Computed values

Mg6SeS5(1 3 1) surface (space group C2/m) by r2SCAN -> surface formation energy 0.5 J/m²
Ba5Cr5O14(10-12) surface (space group P-3m1) by r2SCAN -> surface formation energy 0.9 J/m²
Re3Co(0001) surface (space group P63/mmc) by r2SCAN -> surface formation energy 2.9 J/m²
Ca2Si5N8(1 1 0) surface (space group Cc) by r2SCAN -> surface formation energy 1.9 J/m²
Sr16Rh8Ta7AsO48(0 0 1) surface (space group I4/m) by r2SCAN -> surface formation energy 1.4 J/m²
Ca3C3Cl2(1 3 1) surface (space group Cmcm) by r²SCAN+rVV10 (remark: may be polar) -> surface formation energy 0.9 J/m²
La2MgNi9(10-11) surface (space group R3m) by r2SCAN -> surface formation energy 1.6 J/m²
Tl5Nb2S4Br9(1 1 0) surface (space group Immm) by r²SCAN+rVV10 -> surface formation energy 0.2 J/m²
ZnIn2O4(2 1 0) surface (space group P4122) by r2SCAN -> surface formation energy 1.2 J/m²
Ti3TaC2(01-15) surface (space group R-3m) by r2SCAN -> surface formation energy 2.3 J/m²
Ca2AgZn3(2 0 -1) surface (space group Cm) by r²SCAN+rVV10 -> surface formation energy 0.8 J/m²
Cs2(NO2)(NO3) (space group Ima2), (4 1 1) surface plane by r2SCAN -> surface formation energy 0.1 J/m²